Compound  Symmetry  Case  Theory  Remark  Result
alpha-quartz SiO2  P3221  B on O's site  r²SCAN  this charge state isn't settled  B–O nearest-neighbour bond length for charge +3 1.47 angstrom; Δr(B) from the lattice site, q = +3 3.27 angstrom; B–O nearest-neighbour bond length for charge +1 1.35 angstrom; Δr(B) from the lattice site, q = +1 0.67 angstrom; B–Si nearest-neighbour bond length for charge 0 1.92 angstrom; Δr(B) from the lattice site, q = 0 0.33 angstrom
gaseous MoI2⁻  -  anion of: molybdenum diiodide  ωB97M-V//ωB97X-D3(BJ)  -  ground-state multiplicity 6
aqueous conversion of [VCl2(OH)(H2O)3]⁺ (octahedral, doublet) to [VCl2(OH)(H2O)2]⁺ (trigonal bipyramidal, doublet)  -  balanced by liquid water  r2SCAN-D4/SMD//B3LYP-D4 with no outer waters  not checked against measurements  standard Gibbs free energy change at 25 °C 21.3 kJ mol⁻¹
lithium–antimony neutral-atom pair in isolation  -  lowest electronic state found, spin-unrestricted  scalar-relativistic r2SCAN  -  ⟨S**2⟩ at r = 0.8 Å 0.00; ⟨S**2⟩ at r = 0.9 Å 0.00; ⟨S**2⟩ at r = 1 Å 0.00; ⟨S**2⟩ at r = 1.1 Å 0.00; ⟨S**2⟩ at r = 1.2 Å 0.00; ⟨S**2⟩ at r = 1.3 Å 0.00
amorphous 4:2:3 indium-gallium-zinc oxide  -  O atom (neighbours Ga at 1.80 Å (which has 4 O), Zn at 2.08 Å (4 O), In at 2.12 Å (5 O)), defect-free, quenched sample 6  r²SCAN  not checked against measurements; a learned potential made the glass  initial-state oxygen 1s core-electron binding energy minus its mean value in the film without defects 0.25 eV
gaseous GaCl2(NEt2)  -  name: dichloro(diethylamido)gallium  ωB97X-D3(BJ)  -  Hirshfeld atomic charge of Ga 0.52 e; Hirshfeld charge q(Cl) per atom -0.21 e; Hirshfeld charge of the diethylamido group -0.10 e
alpha-Al₂O₃  R3̄c  fluorine replacing oxygen (F_O), in the growth that favours it most, with chemical potentials relative to the elements of -5.17 eV for F and -5.51 eV for O  r2SCAN with HSE06 band edges  not checked against measurements  charge-state +1 formation energy (E_F at the VB maximum) -3.86 eV; charge-state -1 formation energy (E_F at the VB maximum) 11.48 eV; ΔH_f (E_F = E_VBM + E_g/2) 0.20 eV
Lu-substituted wurtzite AlN (8.33% cation-site substitution)  -  (0001) film at +2% biaxial strain, one quasi-random Al44Lu4N48 cell  LDA  not checked against measurements  low-frequency dielectric constant for E ⊥ c, clamped cell 8.84; clamped static relative permittivity along the c axis 11.04
CuAu-type In₀.₅Ga₀.₅As  -  yttrium replacing gallium (Y_Ga), In and Ga in alternate (001) planes (the real alloy is mostly random), charge 0, atom: As with 1 Ga at 2.44 Å, 2 In at 2.61 Å and 1 Y at 2.75 Å, 2.7 Å from the defect  HSE06 ΔSCF on r2SCAN geometries  such values missed their lab check; one k-point can split like atoms by about 0.3 eV  As 3d XPS chemical shift relative to the defect-free host -0.35 eV
gas-phase reaction Zn(CF3)Cl → ZnCl + CF3  -  -  PBE0-D3(BJ)  -  length of the Zn-C bond to the dissociating ligand before dissociation 1.965 angstrom; total Mayer-Wiberg bond order to the leaving ligand 0.55; inverse compliance constant of the breaking bond 214 N/m; net Bader charge on the leaving group in the reactant -0.44 e; D_e (frozen fragment geometries) 307 kJ mol⁻¹
gas-phase dissociative electron attachment e⁻ + InMe2(OSiMe3) → InMe2 + OSiMe3⁻  -  -  ωB97M-V//ωB97X-D3(BJ)  not checked against measurements  thermochemical threshold at 0 K 1.32 eV
amorphous 4:1:1 indium-gallium-zinc oxide  -  In atom (neighbours O at 2.04, 2.12, 2.12 and 2.31 Å; H at 1.87 Å; nearest metal Zn at 3.19 Å; 1.87 Å from the defect) at an O vacancy holding one H (charge +1; as H on metal; the missing O was bonded to 3 In and 1 Zn; nearest metals In at 2.0 Å, In at 2.2 Å, Zn at 2.3 Å, In at 2.4 Å and Zn at 3.2 Å)  r²SCAN  such values missed their lab check, which had only other elements; a learned potential made the glass  ¹¹⁵In quadrupole coupling C_Q (eQV_zz/h) -143 MHz; η_Q 0.61
wurtzite polymorph of Ga₀.₇₅Sc₀.₂₅N with 2.08 vacancies per 100 cation sites charge-balanced by 2.08 vacancies per 100 N sites  -  stress-free, one quasi-random Ga35Sc12N47 cell, single domain  PBEsol  not checked against measurements  piezoelectric modulus e33 1.36 C m⁻²; piezoelectric modulus e31 -0.38 C m⁻²; piezoelectric modulus e15 -0.25 C m⁻²; e31,f -0.94 C m⁻²
zinc-blende AlP  F4̄3m  fluorine replacing phosphorus (F_P), charge +2, F relaxed off the site, no free-carrier scattering, 1e20 defects/cm³  r2SCAN + T-matrix and Boltzmann transport  this method missed its lab check on dopants that give free carriers; the defect's scattering is probably a little low  200 K lattice thermal conductivity 56.6 W m⁻¹ K⁻¹; 400 K lattice thermal conductivity 33.2 W m⁻¹ K⁻¹; 600 K lattice thermal conductivity 24.5 W m⁻¹ K⁻¹
amorphous Ga₂O₃  -  O atom (bonded to 3 Ga; 2.89 Å from the defect) at interstitial H (charge -1; as H on metal; nearest metals Ga at 1.6 Å, Ga at 2.8 Å, Ga at 2.9 Å, Ga at 3.0 Å and Ga at 3.2 Å)  r²SCAN  such values missed their lab check; a learned potential made the glass; usually not the lowest form at this charge  ¹⁷O QCC (C_Q) 4.82 MHz; η_Q 0.78
H/Ir(111) with 15.7 H atoms nm⁻² adsorbed on the originally clean surface  -  reaction H(g) → H(surface), 0.76 nm² cell  rev-vdW-DF2//r2SCAN+rVV10  r2SCAN+rVV10 missed its lab check  avg. reaction energy, zero to current coverage -2.77 eV
gas-phase reaction SiCl3(NC4H8) → SiCl3 + NC4H8  -  NC4H8: pyrrolidino  ωB97M-V//PBE0-D3(BJ)  not checked against measurements  ΔH_diss(298 K) of the bond 407.8 kJ mol⁻¹; reaction free energy at 298 K and 1 bar 354 kJ mol⁻¹; reaction free energy at 500 K and 1 bar 315 kJ mol⁻¹; reaction free energy at 700 K and 1 bar 275 kJ mol⁻¹
an extra Mo atom in amorphous SiO2  -  charge +2, Fermi level at mid-gap, mean over cells' lowest sites  r²SCAN  not checked against measurements; a learned potential made the glass  insertion energy relative to bulk Mo 5.08 eV; insertion energy relative to an isolated Mo atom -0.54 eV
the gas-phase reaction MoCl(OH)4 → MoCl(OH)3 + OH  -  -  PBE0-D3(BJ)  -  length of the Mo-O bond to the dissociating ligand before dissociation 1.872 angstrom; total Mayer-Wiberg bond order to the leaving ligand 0.96; inverse compliance constant of the breaking bond 393 N/m; net Bader charge on the leaving group in the reactant -0.50 e; D_e (frozen fragment geometries) 422 kJ mol⁻¹
free-standing HfO₂ slab (parent phase: monoclinic P21/c, orientation: (1̄11), cation layers: 2)  -  bare  r2SCAN+rVV10  this method missed its lab check  percentage change from bulk in the separation of cation layers 1 and 2 (labelled from the surface inwards, mean of upper and lower faces) 0.8 %
reaction Si(SiCl₃)Cl₂⁺(g) → SiCl₂(g) + SiCl₃⁺(g)  -  -  ωB97M-V//ωB97X-D3(BJ)  not checked against measurements  dissociation energy at 0 K 1.72 eV
wurtzite GaN  -  titanium at an interstitial site (Tiᵢ), charge +2, spin 1, about C3v symmetry, nucleus: Ti with 6 N at 2.12 to 2.34 Å and 6 Ga at 2.34 to 2.65 Å, part of the defect and with the most spin  HSE06  transition-metal guests' couplings missed their lab check; much of the isotropic part may be the PAW potential's error; the orbital term is left out, and may be large  principal value of A(⁴⁷Ti) with the smallest magnitude 27.0 MHz; intermediate-magnitude principal value of the ⁴⁷Ti hyperfine tensor 27.0 MHz; principal value of A(⁴⁷Ti) with the largest magnitude 39.0 MHz; a_iso^core(⁴⁷Ti) 44.0 MHz
reaction Ta(HN(CH3)2)(N(CH3)2)(NH2)* → Ta(N(CH3)2)(NH2)* + HN(CH3)2* on N-terminated ε-TaN(10-11)  -  -  optB88-vdW//rev-vdW-DF2  the same calculation in rev-vdW-DF2 missed its lab check  forward barrier E_a,fwd, referenced to the adsorbed reactant 0.83 eV
O-deficient monoclinic HfO₂ (P21/c) with 3.12% of O sites vacant and uncompensated  -  clamped to the polar phase's (111) plane at -2% biaxial strain, in its own lowest orientation, Hf32O62 cell  PBEsol  not checked against measurements; the monoclinic phase is strongly distorted  mean static relative permittivity at constant strain 21.3; static relative permittivity perpendicular to the film, strain fixed, long axis ~55° and twofold axis ~55° from the normal, normal in its acute angle 20.0; average high-frequency dielectric constant ε_∞ 5.44; lowest principal low-frequency permittivity at constant strain, electronic plus ionic 15.7; intermediate principal static dielectric constant at constant strain 20.8; ε_max^S (static, largest principal value) 27.4
amorphous 3:1:2 indium-gallium-zinc oxide  -  In atom (bonded to 5 O; 3.74 Å from the defect) at an O vacancy (charge +2; the missing O was bonded to 1 In, 1 Ga and 2 Zn; nearest metals Zn at 2.3 Å, In at 2.7 Å, Zn at 2.7 Å, Ga at 2.9 Å and Ga at 3.3 Å)  LAK on r2SCAN geometries  such values missed their lab check, which had only other elements; a learned potential made the glass  ¹¹⁵In quadrupole coupling C_Q (eQV_zz/h) 239 MHz
cubic AlRh  Pm3̄m  N bound to the Al vacancy, N next to 4 Al and 1 Rh, one Rh atom moved from its own site to a site of Al  r2SCAN+rVV10 on rescaled r2SCAN geometries  not checked against measurements  interstitial N–vacancy binding energy without zero-point correction (positive = attractive) 0.21 eV; E_b(N–vacancy) for interstitial N (positive = bound, incl. r²SCAN ZPE) 0.21 eV
amorphous InGaZnO4 (cooled at 3 K/ps)  -  O atom (bonded to 1 In and 3 Zn at 1.94 to 2.11 Å), defect-free, quenched sample 7  r2SCAN with semicore states  such values missed their lab check; a learned potential made the glass  ¹⁷O QCC (C_Q) -1.85 MHz
unmodified copper (100)  -  ordered monolayer of the phosphonic acid C18H39O3P (R-PO(OH)2 → RPO3H* + ½ H2, R = octadecyl), 5.26 molecules per nm², 2 per cell  BEEF-vdW on rev-vdW-DF2 geometries  not checked against measurements; a proton has passed between the heads, so the equation gives their average form  energy of reaction per attached molecule starting from the unfunctionalised substrate and the gas (negative if downhill) -2.25 eV
otherwise Cl-terminated Ge(001)-(2×1)  -  reaction GeH4(g) → GeH3* + H* (dissociative adsorption) at the two atoms of one dimer (bare Ge and bare Ge), 2.56 nm² cell  transition-state theory on HSE06-D3(BJ)//r2SCAN+rVV10  r2SCAN+rVV10 missed its lab check on barriers  lg(r/s⁻¹) per free surface site, gas → TS, 1 Torr, 300 °C 1.0; lg(r/s⁻¹) per free surface site, gas → TS, 1 Torr, 400 °C 1.3; lg(r/s⁻¹) per free surface site, gas → TS, 1 Torr, 500 °C 1.6; common logarithm of the rate constant in s⁻¹ for the adsorbed reactant to cross the barrier at 300 °C 4.5; common logarithm of the rate constant in s⁻¹ for the adsorbed reactant to cross the barrier at 400 °C 5.7; common logarithm of the rate constant in s⁻¹ for the adsorbed reactant to cross the barrier at 500 °C 6.6
bare W(110)  -  reaction HfCp2Me2 → Hf(C5H5)2Me* + Me* (HfCp2Me2 = bis(cyclopentadienyl)dimethylhafnium) at a full inhibitor layer of aniline (bound by aniline → C6H6N* + ½ H2; 2.0 per nm²), less one molecule per cell,, 1.48 nm² cell, gas at 10 Pa  transition-state theory on r2SCAN+rVV10  not checked against measurements; with estimated vibrations  log10 of the forward rate per site in s⁻¹ at 250 °C, ignoring the reverse reaction 4.1
Lu-substituted wurtzite Al₀.₆₇Sc₀.₃₃N (8.33% cation-site substitution)  -  stress-free, one quasi-random Al28Sc16Lu4N48 cell, uniform polarization reversal through the layered hexagonal structure  HSE06 on r2SCAN+rVV10 geometries  not checked against measurements  energy barrier to polarisation reversal, ΔE_b 75.0 meV per formula unit
bare Ru(0001) slab  -  reaction HfCp(OMe)3 → Hf(C5H5)(OMe)2* + OMe* (HfCp(OMe)3 = (cyclopentadienyl)trimethoxohafnium), 1.01 nm² cell, gas at 10 Pa  transition-state theory on optB88-vdW//r2SCAN+rVV10  r2SCAN+rVV10 missed its lab check on sticking probabilities; with estimated vibrations  log10 of the surface reaction rate constant relative to the adsorbed state, k in s⁻¹, T = 250 °C 8.7